[r2SCAN] amorphous multicomponent oxide with In, Ga and Zn cations in a mole ratio of 3:1:1, O atom (bonded to 3 In; 3.46 Å from the defect) at an O vacancy (charge 0; the missing O was bonded to 2 In and 2 Zn; nearest metals In at 1.8 Å, Zn at 2.0 Å, Zn at 2.1 Å, In at 2.4 Å and Zn at 3.2 Å) (remark: such values missed their lab check; a learned potential made the glass): quadrupole coupling C_Q of ¹⁷O = 6.05 MHz, field-gradient asymmetry η = 0.38
[LAK on r²SCAN geometries] amorphous InGaZnO₄, O atom (bonded to 1 In and 2 Ga at 1.87 to 2.29 Å), defect-free quenched configuration #4 (remark: such values missed their lab check; a learned potential made the glass): quadrupole coupling C_Q of ¹⁷O = 4.55 MHz
[r2SCAN] amorphous multicomponent oxide with In, Ga and Zn cations in a mole ratio of 5:1:6, O atom (bonded to 1 In and 3 Zn; 2.70 Å from the defect) at interstitial H (charge -1; as a hydroxyl; nearest metals Zn at 2.4 Å, Zn at 2.5 Å, In at 2.6 Å, In at 2.6 Å and In at 3.1 Å) (remark: such values missed their lab check; a learned potential made the glass; it may ionize in a larger cell; metals trap two of the electrons, and in HSE06 such forms are almost never as stable as charge +1; includes a lasting rearrangement of the glass): quadrupole coupling C_Q of ¹⁷O = -1.85 MHz, field-gradient asymmetry η = 0.08
[r2SCAN] amorphous multicomponent oxide with In, Ga and Zn cations in a mole ratio of 3:2:1, O atom (bonded to 2 In and 2 Zn; to 2 In and 1 Zn without the defect; 2.56 Å from the defect) at interstitial H (charge -1; as H on metal; nearest metals In at 1.9 Å, In at 2.0 Å, Ga at 2.8 Å, Ga at 3.0 Å and In at 3.5 Å) (remark: such values missed their lab check; a learned potential made the glass; the structure isn't a minimum in HSE06; usually not the lowest form at this charge): quadrupole coupling C_Q of ¹⁷O = 2.39 MHz, field-gradient asymmetry η = 0.88
[r2SCAN] amorphous In2O3, O atom (bonded to 4 In; 3.55 Å from the defect) at an O vacancy holding one H (charge +1; as H on metal; the missing O was bonded to 3 In; nearest metals In at 2.0 Å, In at 2.2 Å, In at 2.5 Å, In at 3.2 Å and In at 3.7 Å) (remark: such values missed their lab check; a learned potential made the glass): quadrupole coupling C_Q of ¹⁷O = 2.42 MHz, field-gradient asymmetry η = 0.62
[LAK on r²SCAN geometries] amorphous Ga-Zn oxide (Ga:Zn = 1:2), O atom (bonded to 1 Ga and 2 Zn; 2.85 Å from the defect) at an O vacancy (charge +2; the missing O was bonded to 4 Zn; nearest metals Zn at 2.2 Å, Zn at 2.6 Å, Zn at 3.0 Å, Ga at 3.1 Å and Zn at 3.2 Å) (remark: such values missed their lab check; a learned potential made the glass): quadrupole coupling C_Q of ¹⁷O = 4.71 MHz
[LAK on r²SCAN geometries] amorphous multicomponent oxide with In, Ga and Zn cations in a mole ratio of 4:2:3, O atom (bonded to 1 Ga and 2 Zn; to 1 In, 1 Ga and 2 Zn without the defect; 3.01 Å from the defect) at an O vacancy (charge +2; the missing O was bonded to 1 In, 2 Ga and 1 Zn; nearest metals In at 2.2 Å, Ga at 2.2 Å, Ga at 2.4 Å, Zn at 3.1 Å and Ga at 3.2 Å) (remark: such values missed their lab check; a learned potential made the glass; the structure isn't a minimum in HSE06): quadrupole coupling C_Q of ¹⁷O = 3.53 MHz
[HSE06 on r²SCAN geometries] amorphous In-Ga oxide (In:Ga = 1:1), O atom (of a hydroxyl; neighbours Ga at 1.92 Å (which has 5 O), In at 2.21 Å (6 O), In at 2.52 Å (6 O); H at 0.969 Å; 0.97 Å from the defect) at interstitial H (charge +1; as a hydroxyl; nearest metals Ga at 2.4 Å, In at 2.6 Å, Ga at 2.9 Å, In at 3.0 Å and In at 3.2 Å) (remark: such values missed their lab check; a learned potential made the glass): quadrupole coupling C_Q of ¹⁷O = -6.64 MHz, field-gradient asymmetry η = 0.43
[LAK on r²SCAN geometries] amorphous multicomponent oxide with In, Ga and Zn cations in a mole ratio of 2:1:1, O atom (of a hydroxyl; neighbours Ga at 1.92 Å (which has 5 O), Zn at 2.03 Å (5 O), In at 2.35 Å (4 O); H at 0.975 Å; 0.98 Å from the defect) at interstitial H (charge -1; as a hydroxyl; nearest metals Ga at 2.4 Å, Zn at 2.6 Å, Ga at 2.6 Å, Ga at 2.6 Å and In at 2.9 Å) (remark: such values missed their lab check; a learned potential made the glass; the structure isn't a minimum in HSE06; metals trap two of the electrons, and in HSE06 such forms are almost never as stable as charge +1; includes a lasting rearrangement of the glass): quadrupole coupling C_Q of ¹⁷O = -6.24 MHz, field-gradient asymmetry η = 0.40
[r2SCAN] amorphous Ga2O3, O atom (bonded to 3 Ga; 3.35 Å from the defect) at interstitial H (charge -1; as a hydroxyl; nearest metals Ga at 2.2 Å, Ga at 2.7 Å, Ga at 3.0 Å, Ga at 3.2 Å and Ga at 3.3 Å) (remark: such values missed their lab check; a learned potential made the glass; metals trap two of the electrons, and in HSE06 such forms are almost never as stable as charge +1; includes a lasting rearrangement of the glass): quadrupole coupling C_Q of ¹⁷O = 4.65 MHz, field-gradient asymmetry η = 0.38
[LAK on r²SCAN geometries] gallium zinc oxide (amorphous, 1 Ga per 1 Zn), O atom (bonded to 1 Ga and 3 Zn; 2.64 Å from the defect) at an O vacancy holding two H (charge 0; as two H on metals; the missing O was bonded to 2 Ga and 1 Zn; nearest metals Ga at 1.8 Å, Zn at 1.9 Å, Ga at 2.2 Å, Zn at 3.2 Å and Ga at 3.2 Å) (remark: such values missed their lab check; a learned potential made the glass): quadrupole coupling C_Q of ¹⁷O = -2.88 MHz
[r²SCAN with semicore states] amorphous In-Ga-Zn oxide (In:Ga:Zn = 2:2:1), O atom (bonded to 1 In and 2 Ga at 1.84 to 2.11 Å), defect-free, quenched sample 4 (remark: such values missed their lab check; a learned potential made the glass): quadrupole coupling C_Q of ¹⁷O = 6.69 MHz
[LAK on r²SCAN geometries] indium zinc oxide (amorphous, 5 In per 1 Zn), O atom (neighbours In at 2.14 Å (which has 5 O), In at 2.18 Å (5 O), In at 2.28 Å (6 O), In at 2.33 Å (6 O); 2.43 Å from the defect) at interstitial H (charge -1; as H on metal; nearest metals In at 1.9 Å, In at 1.9 Å, In at 2.1 Å, In at 3.0 Å and In at 3.2 Å) (remark: such values missed their lab check; a learned potential made the glass; usually not the lowest form at this charge): quadrupole coupling C_Q of ¹⁷O = 2.35 MHz, field-gradient asymmetry η = 0.32
[r2SCAN] amorphous In-Ga-Zn oxide (In:Ga:Zn = 1:2:1), O atom (bonded to 2 In, 1 Ga and 1 Zn; to 1 In, 1 Ga and 1 Zn without the defect; 2.42 Å from the defect) at an O vacancy holding two H (charge +2; as one H on metal and a hydroxyl; the missing O was bonded to 1 In, 2 Ga and 1 Zn; nearest metals Zn at 1.8 Å, In at 2.0 Å, Ga at 2.4 Å, Ga at 2.8 Å and Ga at 3.2 Å) (remark: such values missed their lab check; a learned potential made the glass; includes a lasting rearrangement of the glass): quadrupole coupling C_Q of ¹⁷O = -2.69 MHz, field-gradient asymmetry η = 0.56
[LAK on r²SCAN geometries] amorphous multicomponent oxide with In, Ga and Zn cations in a mole ratio of 3:1:2, O atom (bonded to 3 In and 1 Zn; 3.63 Å from the defect) at an O vacancy (charge +2; the missing O was bonded to 1 In and 3 Zn; nearest metals Zn at 2.2 Å, In at 2.3 Å, Zn at 2.5 Å, Zn at 2.5 Å and Zn at 3.4 Å) (remark: such values missed their lab check; a learned potential made the glass): quadrupole coupling C_Q of ¹⁷O = 1.32 MHz
[r2SCAN] amorphous multicomponent oxide with In, Ga and Zn cations in a mole ratio of 2:3:1, O atom (bonded to 2 In and 1 Ga; 1.64 Å from the defect) at interstitial H (charge -1; as a hydroxyl; nearest metals Zn at 2.5 Å, Ga at 2.6 Å, In at 2.8 Å, In at 2.9 Å and In at 3.0 Å) (remark: such values missed their lab check; a learned potential made the glass; metals trap two of the electrons, and in HSE06 such forms are almost never as stable as charge +1; includes a lasting rearrangement of the glass): quadrupole coupling C_Q of ¹⁷O = 3.64 MHz, field-gradient asymmetry η = 0.52